Computed values

1. abstraction reaction WOF₄ + SiH₃ → WOF₃ + SiH₃F in the gas phase: transition-state theory with Eckart tunneling on PW6B95-D3(BJ)//ωB97X-D3(BJ) (remark: not checked against measurements; a lower saddle may exist; strong spin-orbit coupling is left out) log₁₀ of the rate coefficient in cm³ molecule⁻¹ s⁻¹ at 100 °C in the high-pressure limit -15.5, log₁₀ of the rate coefficient in cm³ molecule⁻¹ s⁻¹ at 200 °C in the high-pressure limit -15.0, log₁₀ of the rate coefficient in cm³ molecule⁻¹ s⁻¹ at 300 °C in the high-pressure limit -14.7, log₁₀ of the rate coefficient in cm³ molecule⁻¹ s⁻¹ at 400 °C in the high-pressure limit -14.4
2. GeCl₄ + (CH₃)₃CNH₂ → GeCl₃NHC(CH₃)₃ + HCl (gas-phase protonolysis): transition-state theory with Eckart tunneling on PBE0-D3(BJ)//ωB97X-D3(BJ) (remark: the same calculation in ωB97M-V missed its lab check on rates) log₁₀ of the rate coefficient in cm³ molecule⁻¹ s⁻¹ at 100 °C in the high-pressure limit -20.4, log₁₀ of the rate coefficient in cm³ molecule⁻¹ s⁻¹ at 200 °C in the high-pressure limit -19.3, log₁₀ of the rate coefficient in cm³ molecule⁻¹ s⁻¹ at 300 °C in the high-pressure limit -18.6, log₁₀ of the rate coefficient in cm³ molecule⁻¹ s⁻¹ at 400 °C in the high-pressure limit -18.1
3. Ir(CH₃O)₂F₄ + CH₃OH → Ir(CH₃O)₃F₃ + HF (gas-phase protonolysis): transition-state theory with Eckart tunneling on PW6B95-D3(BJ)//ωB97X-D3(BJ) (remark: the same calculation in ωB97M-V missed its lab check on rates; strong spin-orbit coupling is left out) log₁₀ of the rate coefficient in cm³ molecule⁻¹ s⁻¹ at 100 °C in the high-pressure limit -30.5, log₁₀ of the rate coefficient in cm³ molecule⁻¹ s⁻¹ at 200 °C in the high-pressure limit -26.9, log₁₀ of the rate coefficient in cm³ molecule⁻¹ s⁻¹ at 300 °C in the high-pressure limit -24.5, log₁₀ of the rate coefficient in cm³ molecule⁻¹ s⁻¹ at 400 °C in the high-pressure limit -22.8
4. the gas-phase abstraction Rh(EtCp)(chd) + CH3 → Rh(cyclo[C(CH2CH2)CHCHCHCH])(chd) + CH4, chd: 1,3-cyclohexadiene: transition-state theory with Eckart tunneling on ωB97M-V//ωB97X-D3(BJ) (remark: not checked against measurements) log₁₀ of the rate coefficient in cm³ molecule⁻¹ s⁻¹ at 100 °C in the high-pressure limit -20.3, log₁₀ of the rate coefficient in cm³ molecule⁻¹ s⁻¹ at 200 °C in the high-pressure limit -19.1, log₁₀ of the rate coefficient in cm³ molecule⁻¹ s⁻¹ at 300 °C in the high-pressure limit -18.2, log₁₀ of the rate coefficient in cm³ molecule⁻¹ s⁻¹ at 400 °C in the high-pressure limit -17.5
5. MoOCl₃ + HCOOH → MoO(HCOO)Cl₂ + HCl (gas-phase protonolysis): transition-state theory with Eckart tunneling on r2SCAN-D4//ωB97X-D3(BJ) (remark: the same calculation in ωB97M-V missed its lab check on rates; overstated, as the saddle lies below the reactants) log₁₀ of the rate coefficient in cm³ molecule⁻¹ s⁻¹ at 100 °C in the high-pressure limit -14.1, log₁₀ of the rate coefficient in cm³ molecule⁻¹ s⁻¹ at 200 °C in the high-pressure limit -14.3, log₁₀ of the rate coefficient in cm³ molecule⁻¹ s⁻¹ at 300 °C in the high-pressure limit -14.4, log₁₀ of the rate coefficient in cm³ molecule⁻¹ s⁻¹ at 400 °C in the high-pressure limit -14.5
6. gas-phase abstraction from SiH₂I₂ by atomic bromine to form SiHI₂ and HBr: transition-state theory with Eckart tunneling on CCSD(T)//ωB97X-D3(BJ) (remark: this method's rates of abstraction were about tenfold off measurements; overstated, as the saddle lies below the reactants; its basis overbinds saddles with such heavy atoms, so the barrier is probably too low) log₁₀ of the rate coefficient in cm³ molecule⁻¹ s⁻¹ at 100 °C in the high-pressure limit -11.0, log₁₀ of the rate coefficient in cm³ molecule⁻¹ s⁻¹ at 200 °C in the high-pressure limit -11.0, log₁₀ of the rate coefficient in cm³ molecule⁻¹ s⁻¹ at 300 °C in the high-pressure limit -11.0, log₁₀ of the rate coefficient in cm³ molecule⁻¹ s⁻¹ at 400 °C in the high-pressure limit -11.0
7. SnCl₂I₂ + HI → SnClI₃ + HCl (gas-phase protonolysis): transition-state theory with Eckart tunneling on PBE0-D3(BJ)//ωB97X-D3(BJ) (remark: the same calculation in ωB97M-V missed its lab check on rates) log₁₀ of the rate coefficient in cm³ molecule⁻¹ s⁻¹ at 100 °C in the high-pressure limit -21.7, log₁₀ of the rate coefficient in cm³ molecule⁻¹ s⁻¹ at 200 °C in the high-pressure limit -20.0, log₁₀ of the rate coefficient in cm³ molecule⁻¹ s⁻¹ at 300 °C in the high-pressure limit -18.9, log₁₀ of the rate coefficient in cm³ molecule⁻¹ s⁻¹ at 400 °C in the high-pressure limit -18.1
8. gas-phase addition Mo((CH3)3CN)2Cl2 + H2O → Mo((CH3)3CNH)((CH3)3CN)(OH)Cl2: transition-state theory with Eckart tunneling on ωB97M-V//ωB97X-D3(BJ) (remark: not checked against measurements; may be far slower at low pressure) log₁₀ of the rate coefficient in cm³ molecule⁻¹ s⁻¹ at 100 °C in the high-pressure limit -20.5, log₁₀ of the rate coefficient in cm³ molecule⁻¹ s⁻¹ at 200 °C in the high-pressure limit -19.3, log₁₀ of the rate coefficient in cm³ molecule⁻¹ s⁻¹ at 300 °C in the high-pressure limit -18.4, log₁₀ of the rate coefficient in cm³ molecule⁻¹ s⁻¹ at 400 °C in the high-pressure limit -17.7
9. W(NH₂)Cl₅ + NH₃ → W(NH₂)₂Cl₄ + HCl (gas-phase protonolysis): transition-state theory with Eckart tunneling on r2SCAN-D4//ωB97X-D3(BJ) (remark: the same calculation in ωB97M-V missed its lab check on rates) log₁₀ of the rate coefficient in cm³ molecule⁻¹ s⁻¹ at 100 °C in the high-pressure limit -18.2, log₁₀ of the rate coefficient in cm³ molecule⁻¹ s⁻¹ at 200 °C in the high-pressure limit -17.4, log₁₀ of the rate coefficient in cm³ molecule⁻¹ s⁻¹ at 300 °C in the high-pressure limit -16.8, log₁₀ of the rate coefficient in cm³ molecule⁻¹ s⁻¹ at 400 °C in the high-pressure limit -16.4
10. gas-phase reaction Cu(Me-amd) + NH₂ → Cu(CH₃NC(CH₃)NCH₂) + NH₃, Me-amd: N,N'-dimethylacetamidinate: transition-state theory with Eckart tunneling on ωB97M-V//ωB97X-D3(BJ) (remark: not checked against measurements; in ωB97M-V at 300 °C it's limited by collisions, so only an upper bound; overstated, as the saddle lies below the reactants; the pair may be trapped as a complex) log₁₀ of the rate coefficient in cm³ molecule⁻¹ s⁻¹ at 100 °C in the high-pressure limit -9.2, log₁₀ of the rate coefficient in cm³ molecule⁻¹ s⁻¹ at 200 °C in the high-pressure limit -9.2, log₁₀ of the rate coefficient in cm³ molecule⁻¹ s⁻¹ at 300 °C in the high-pressure limit -9.1, log₁₀ of the rate coefficient in cm³ molecule⁻¹ s⁻¹ at 400 °C in the high-pressure limit -9.1
11. gas-phase ligand exchange MoH2Cp2 + Al(N(CH3)2)3 → MoH(N(CH3)2)Cp2 + AlH(N(CH3)2)2: transition-state theory with Eckart tunneling on PW6B95-D3(BJ)//ωB97X-D3(BJ) (remark: not checked against measurements) log₁₀ of the rate coefficient in cm³ molecule⁻¹ s⁻¹ at 100 °C in the high-pressure limit -28.8, log₁₀ of the rate coefficient in cm³ molecule⁻¹ s⁻¹ at 200 °C in the high-pressure limit -26.2, log₁₀ of the rate coefficient in cm³ molecule⁻¹ s⁻¹ at 300 °C in the high-pressure limit -24.5, log₁₀ of the rate coefficient in cm³ molecule⁻¹ s⁻¹ at 400 °C in the high-pressure limit -23.3
12. bimolecular gas-phase exchange Rh(CH₂CHCH₂)(CO)₂ + SiCl(CH₃)₃ → RhCl(CO)₂ + Si(CH₂CHCH₂)(CH₃)₃: transition-state theory with Eckart tunneling on PBE0-D3(BJ)//ωB97X-D3(BJ) (remark: not checked against measurements) log₁₀ of the rate coefficient in cm³ molecule⁻¹ s⁻¹ at 100 °C in the high-pressure limit -32.1, log₁₀ of the rate coefficient in cm³ molecule⁻¹ s⁻¹ at 200 °C in the high-pressure limit -28.7, log₁₀ of the rate coefficient in cm³ molecule⁻¹ s⁻¹ at 300 °C in the high-pressure limit -26.5, log₁₀ of the rate coefficient in cm³ molecule⁻¹ s⁻¹ at 400 °C in the high-pressure limit -25.0
13. the gas-phase protolysis InCp + CH3C(O)OH → In(CH3C(O)O) + CpH: transition-state theory with Eckart tunneling on PW6B95-D3(BJ)//ωB97X-D3(BJ) (remark: the same calculation in ωB97M-V missed its lab check on rates) log₁₀ of the rate coefficient in cm³ molecule⁻¹ s⁻¹ at 100 °C in the high-pressure limit -21.0, log₁₀ of the rate coefficient in cm³ molecule⁻¹ s⁻¹ at 200 °C in the high-pressure limit -19.6, log₁₀ of the rate coefficient in cm³ molecule⁻¹ s⁻¹ at 300 °C in the high-pressure limit -18.7, log₁₀ of the rate coefficient in cm³ molecule⁻¹ s⁻¹ at 400 °C in the high-pressure limit -18.0
14. BBr₂F + HF → BBrF₂ + HBr (gas-phase protonolysis): transition-state theory with Eckart tunneling on CCSD(T)//ωB97X-D3(BJ) (remark: the same calculation in ωB97M-V missed its lab check on rates; its basis overbinds saddles with such heavy atoms, so the barrier is probably too low) log₁₀ of the rate coefficient in cm³ molecule⁻¹ s⁻¹ at 100 °C in the high-pressure limit -20.9, log₁₀ of the rate coefficient in cm³ molecule⁻¹ s⁻¹ at 200 °C in the high-pressure limit -19.2, log₁₀ of the rate coefficient in cm³ molecule⁻¹ s⁻¹ at 300 °C in the high-pressure limit -18.1, log₁₀ of the rate coefficient in cm³ molecule⁻¹ s⁻¹ at 400 °C in the high-pressure limit -17.3
15. the gas-phase reaction Hf(N(CH3)2)3Cp + Si(NH2)4 → Hf(N(CH3)2)3(NH2) + Si(NH2)3(cyclo[CHCHCHCHCH]), second reactant: a molecular model of an amino group; surface modeled: silicon nitride: transition-state theory with Eckart tunneling on PBE0-D3(BJ)//ωB97X-D3(BJ) (remark: not checked against measurements; another of the model's groups binds in the highest saddle, which may lie too low) log₁₀ of the rate coefficient in cm³ molecule⁻¹ s⁻¹ at 100 °C in the high-pressure limit -28.0, log₁₀ of the rate coefficient in cm³ molecule⁻¹ s⁻¹ at 200 °C in the high-pressure limit -25.8, log₁₀ of the rate coefficient in cm³ molecule⁻¹ s⁻¹ at 300 °C in the high-pressure limit -24.3, log₁₀ of the rate coefficient in cm³ molecule⁻¹ s⁻¹ at 400 °C in the high-pressure limit -23.3
16. W(OH)Cl₄ + H₂O → W(OH)₂Cl₃ + HCl (gas-phase protonolysis): transition-state theory with Eckart tunneling on CCSD(T)//ωB97X-D3(BJ) (remark: the same calculation in ωB97M-V missed its lab check on rates; strong spin-orbit coupling is left out; its basis overbinds saddles with such heavy atoms, so the barrier is probably too low) log₁₀ of the rate coefficient in cm³ molecule⁻¹ s⁻¹ at 100 °C in the high-pressure limit -14.4, log₁₀ of the rate coefficient in cm³ molecule⁻¹ s⁻¹ at 200 °C in the high-pressure limit -14.3, log₁₀ of the rate coefficient in cm³ molecule⁻¹ s⁻¹ at 300 °C in the high-pressure limit -14.1, log₁₀ of the rate coefficient in cm³ molecule⁻¹ s⁻¹ at 400 °C in the high-pressure limit -14.0
17. the gas-phase oxidative addition Rh(Me-amd)(CO)2 + H2S → RhH(Me-amd)(SH)(CO)2, Me-amd: N,N'-dimethylacetamidinate: transition-state theory with Eckart tunneling on ωB97M-V//ωB97X-D3(BJ) (remark: this method missed its lab check on rates; may be far slower at low pressure) log₁₀ of the rate coefficient in cm³ molecule⁻¹ s⁻¹ at 100 °C in the high-pressure limit -24.2, log₁₀ of the rate coefficient in cm³ molecule⁻¹ s⁻¹ at 200 °C in the high-pressure limit -22.0, log₁₀ of the rate coefficient in cm³ molecule⁻¹ s⁻¹ at 300 °C in the high-pressure limit -20.5, log₁₀ of the rate coefficient in cm³ molecule⁻¹ s⁻¹ at 400 °C in the high-pressure limit -19.4
18. SiBr₂(OCH₃)₂ + CH₃OH → SiBr(OCH₃)₃ + HBr (gas-phase protonolysis): transition-state theory with Eckart tunneling on ωB97M-V//ωB97X-D3(BJ) (remark: this method missed its lab check on rates) log₁₀ of the rate coefficient in cm³ molecule⁻¹ s⁻¹ at 100 °C in the high-pressure limit -21.5, log₁₀ of the rate coefficient in cm³ molecule⁻¹ s⁻¹ at 200 °C in the high-pressure limit -20.1, log₁₀ of the rate coefficient in cm³ molecule⁻¹ s⁻¹ at 300 °C in the high-pressure limit -19.2, log₁₀ of the rate coefficient in cm³ molecule⁻¹ s⁻¹ at 400 °C in the high-pressure limit -18.5
19. abstraction reaction Cu(iPr-amd) + NH₂ -> Cu(CH₃CH(CH₂)NC(CH₃)NCH(CH₃)CH₃) + NH₃ (gas phase), iPr-amd: N,N'-diisopropylacetamidinate: transition-state theory with Eckart tunneling on r2SCAN-D4//ωB97X-D3(BJ) (remark: not checked against measurements; overstated, as the saddle lies below the reactants; the pair may be trapped as a complex) log₁₀ of the rate coefficient in cm³ molecule⁻¹ s⁻¹ at 100 °C in the high-pressure limit -9.2, log₁₀ of the rate coefficient in cm³ molecule⁻¹ s⁻¹ at 200 °C in the high-pressure limit -9.2, log₁₀ of the rate coefficient in cm³ molecule⁻¹ s⁻¹ at 300 °C in the high-pressure limit -9.1, log₁₀ of the rate coefficient in cm³ molecule⁻¹ s⁻¹ at 400 °C in the high-pressure limit -9.1
20. AlFI₂ + HI → AlI₃ + HF (gas-phase protonolysis): transition-state theory with Eckart tunneling on r2SCAN-D4//ωB97X-D3(BJ) (remark: the same calculation in ωB97M-V missed its lab check on rates) log₁₀ of the rate coefficient in cm³ molecule⁻¹ s⁻¹ at 100 °C in the high-pressure limit -15.5, log₁₀ of the rate coefficient in cm³ molecule⁻¹ s⁻¹ at 200 °C in the high-pressure limit -14.4, log₁₀ of the rate coefficient in cm³ molecule⁻¹ s⁻¹ at 300 °C in the high-pressure limit -13.8, log₁₀ of the rate coefficient in cm³ molecule⁻¹ s⁻¹ at 400 °C in the high-pressure limit -13.5
21. gas-phase oxidative addition NbCp(CO)3 + CH3CH2I → Nb(C2H5)CpI(CO)3: transition-state theory with Eckart tunneling on r2SCAN-D4//ωB97X-D3(BJ) (remark: the same calculation in ωB97M-V missed its lab check on rates; may be far slower at low pressure; backside and radical paths weren't searched) log₁₀ of the rate coefficient in cm³ molecule⁻¹ s⁻¹ at 100 °C in the high-pressure limit -16.1, log₁₀ of the rate coefficient in cm³ molecule⁻¹ s⁻¹ at 200 °C in the high-pressure limit -16.0, log₁₀ of the rate coefficient in cm³ molecule⁻¹ s⁻¹ at 300 °C in the high-pressure limit -15.9, log₁₀ of the rate coefficient in cm³ molecule⁻¹ s⁻¹ at 400 °C in the high-pressure limit -15.8
22. the gas-phase abstraction Co(acac)2 + CH3 → Co(CH3C(O)CHC(CH2)O)(acac) + CH4, acac: acetylacetonate: transition-state theory with Eckart tunneling on PW6B95-D3(BJ)//ωB97X-D3(BJ) (remark: not checked against measurements) log₁₀ of the rate coefficient in cm³ molecule⁻¹ s⁻¹ at 100 °C in the high-pressure limit -16.0, log₁₀ of the rate coefficient in cm³ molecule⁻¹ s⁻¹ at 200 °C in the high-pressure limit -15.4, log₁₀ of the rate coefficient in cm³ molecule⁻¹ s⁻¹ at 300 °C in the high-pressure limit -14.9, log₁₀ of the rate coefficient in cm³ molecule⁻¹ s⁻¹ at 400 °C in the high-pressure limit -14.6
23. conversion of gaseous Nb((CH₃)₃CN)(N(CH₃)₂)3 and CH₃OH into gaseous Nb((CH₃)₃CNH)(N(CH₃)₂)3(CH₃O) via addition: transition-state theory with Eckart tunneling on PBE0-D3(BJ)//ωB97X-D3(BJ) (remark: not checked against measurements; may be far slower at low pressure) log₁₀ of the rate coefficient in cm³ molecule⁻¹ s⁻¹ at 100 °C in the high-pressure limit -16.9, log₁₀ of the rate coefficient in cm³ molecule⁻¹ s⁻¹ at 200 °C in the high-pressure limit -16.5, log₁₀ of the rate coefficient in cm³ molecule⁻¹ s⁻¹ at 300 °C in the high-pressure limit -16.1, log₁₀ of the rate coefficient in cm³ molecule⁻¹ s⁻¹ at 400 °C in the high-pressure limit -15.9
24. the gas-phase ligand exchange SiH2Cl2 + SiH4 → SiH3Cl + SiH3Cl: transition-state theory with Eckart tunneling on CCSD(T)//ωB97X-D3(BJ) (remark: not checked against measurements) log₁₀ of the rate coefficient in cm³ molecule⁻¹ s⁻¹ at 100 °C in the high-pressure limit -39.1, log₁₀ of the rate coefficient in cm³ molecule⁻¹ s⁻¹ at 200 °C in the high-pressure limit -33.5, log₁₀ of the rate coefficient in cm³ molecule⁻¹ s⁻¹ at 300 °C in the high-pressure limit -29.8, log₁₀ of the rate coefficient in cm³ molecule⁻¹ s⁻¹ at 400 °C in the high-pressure limit -27.1